Computed values

With HSE06-D3(BJ)//r²SCAN+rVV10, we obtain for the reaction Zr* + 4 F* + Sn(acac)2(g) → Zr vacancy + ZrF3(acac)(g) + SnF(acac)(g) at a top Zr atom (originally bonded to 6 F) on β-phase ZrF4(100) (1.54 nm² cell) (remark: r2SCAN+rVV10 missed its lab check on which materials etch) an overall reaction energy, normalised to the number of atoms removed of 2.64 eV. Calculations on the reaction In* + 3 F* + 2 H(Me2amd)(g) → In vacancy + InF(Me2amd)2(g) + 2 HF(g) (Me2amd = N,N'-dimethylacetamidinate) at a top In atom (originally bonded to 6 F) on (01-12) InF3 surface (1.17 nm² cell) with RPBE//r²SCAN+rVV10 (remark: r2SCAN+rVV10 missed its lab check on which materials etch) yield an overall reaction energy, normalised to the number of atoms removed of 3.00 eV. With ωB97M-V//r²SCAN+rVV10, we obtain for the reaction Zn* + 2 HCl(g) + CH3CN(g) → Zn vacancy holding 2 H + ZnCl2(CH3CN)(g) at a top Zn atom (originally bonded to 3 O) on bare wurtzite ZnO(10-10) (1.34 nm² cell) (remark: not checked against measurements) an overall reaction energy, normalised to the number of atoms removed of -1.85 eV. With ωB97M-V//r²SCAN+rVV10, we obtain for the etch reaction CdF2(s) + CH3COOH(g) → CdF(CH3COO)(g) + HF(g) of CdF2 (bulk) in Fm-3m (remark: only r2SCAN+rVV10 has a lab check's verdict) an overall reaction energy, normalised to the number of atoms removed of 2.85 eV. Calculations on the reaction Ga* + 3 F* + 3 H2O(g) → Ga vacancy + Ga(OH)3(g) + 3 HF(g) at a top Ga atom (originally bonded to 3 F and 2 O) on fluorinated β-Ga2O3(010), with 11.6 F per nm² (1.37 nm² cell) with r²SCAN+rVV10 (remark: this method missed its lab check on which materials etch; the surface is metastable, as it has a lower form) yield an overall reaction energy, normalised to the number of atoms removed of 5.65 eV. With r²SCAN+rVV10, we obtain for the reaction In* + 3 F* + HNMe2(g) → In vacancy + InF2(NMe2)(g) + HF(g) at a top In atom (originally bonded to 3 O and 3 F) on F-terminated bixbyite In2O3(111) (3.4 F nm⁻²) (1.78 nm² cell) (remark: this method missed its lab check on which materials etch) an overall reaction energy, normalised to the number of atoms removed of 7.03 eV. With rev-vdW-DF2//r²SCAN+rVV10, we obtain for the reaction Sn* + 4 F* + HCl(g) → Sn vacancy + SnF3Cl(g) + HF(g) at a top Sn atom (originally bonded to 6 F) on SnF4(001) (1.65 nm² cell) (remark: r2SCAN+rVV10 missed its lab check on which materials etch) an overall reaction energy, normalised to the number of atoms removed of 2.86 eV. With RPBE//r²SCAN+rVV10, we obtain for the reaction Ti* + 4 CH3OH(g) → Ti vacancy holding 4 H + Ti(OCH3)4(g) at a top Ti atom (originally bonded to 5 O) on clean TiO2(110) (rutile) (1.15 nm² cell) (remark: r2SCAN+rVV10 missed its lab check on which materials etch; sensitive to the slab's thickness) an overall reaction energy, normalised to the number of atoms removed of -0.52 eV. With HSE06-D3(BJ)//r²SCAN+rVV10, we obtain for the reaction Ni* + 2 Cl* + NH3(g) → Ni vacancy + NiCl2(NH3)(g) at a top Ni atom (originally bonded to 5 Cl) on (10-14) NiCl2 surface (1.44 nm² cell) (remark: not checked against measurements) an overall reaction energy, normalised to the number of atoms removed of 2.02 eV. With RPBE//r²SCAN+rVV10, we obtain for the reaction Al* + 3 F* + HI(g) → Al vacancy + AlF2I(g) + HF(g) at a top Al atom (originally bonded to 5 F) on amorphous-state AlF3 (1.39 nm² cell) (remark: r2SCAN+rVV10 missed its lab check on which materials etch; one site of one small amorphous model) an overall reaction energy, normalised to the number of atoms removed of 2.70 eV. With HSE06-D3(BJ)//r²SCAN+rVV10, we obtain for the reaction Zr* + 4 F* + 2 Al(CH3)3(g) → Zr vacancy + ZrF2(CH3)2(g) + 2 AlF(CH3)2(g) at a top Zr atom (originally bonded to 6 F) on β-phase ZrF4(100) (1.54 nm² cell) (remark: r2SCAN+rVV10 missed its lab check on which materials etch) an overall reaction energy, normalised to the number of atoms removed of 3.64 eV. With r²SCAN+rVV10, we obtain for the reaction Mg* + 2 Hacac(g) → Mg vacancy holding 2 H + Mg(acac)2(g) at a top Mg atom (originally bonded to 5 O) on clean MgO(100) (1.41 nm² cell) (remark: this method missed its lab check on which materials etch) an overall reaction energy, normalised to the number of atoms removed of -0.11 eV. Calculations on the reaction Hf* + 4 F* + CO(g) → Hf vacancy + HfF4(CO)(g) at a top Hf atom (originally bonded to 6 F) on (100) HfF4 surface (1.52 nm² cell) with rev-vdW-DF2//r²SCAN+rVV10 (remark: not checked against measurements) yield an overall reaction energy, normalised to the number of atoms removed of 2.41 eV. Calculations on the reaction Co* + 2 Cl* + HBr(g) → Co vacancy + CoClBr(g) + HCl(g) at a top Co atom (originally bonded to 5 Cl) on (10-14) CoCl2 surface (1.49 nm² cell) with rev-vdW-DF2//r²SCAN+rVV10 (remark: r2SCAN+rVV10 missed its lab check on which materials etch) yield an overall reaction energy, normalised to the number of atoms removed of 1.99 eV. With RPBE//r²SCAN+rVV10, we obtain for the etch reaction LiF(s) + NH3(g) → LiF(NH3)(g) of LiF (bulk) in Fm-3m (remark: only r2SCAN+rVV10 has a lab check's verdict) an overall reaction energy, normalised to the number of atoms removed of 1.50 eV. Calculations on the etch reaction MgCl2(s) + C2H6(g) → MgCl(C2H5)(g) + HCl(g) of MgCl2 (bulk) in R-3m with r²SCAN+rVV10 yield an overall reaction energy, normalised to the number of atoms removed of 5.13 eV.